DFT results

orthorhombic Cu1 F4 Pt1 (Immm), uniaxially strained by +3% along [100], zero transverse strain; PBEsol; magnetic moment per atom 0.09 Bohr magnetons per atom